DFT results

When the dissociation of adsorbed Al(CH3)3Br into adsorbed Al(CH3)3 and Br on the C-covered, Al-terminated Al3Ta(110) surface (8.6 C nm⁻²) (simulation cell of 1.4 nm² in the surface plane) is calculated with rev-vdW-DF2 (remark: the layer has a lower arrangement that the search missed; the surface itself rearranges; counts from the reactant's rearranged layer; may include a further rebuilding of the surface), the Al-Br distance in the transition state (breaking bond) is 4.04 Å, the magnitude of the transition state's imaginary frequency (rigid slab) is 45 cm-1 and the zero-point correction to the forward barrier is -0.05 eV.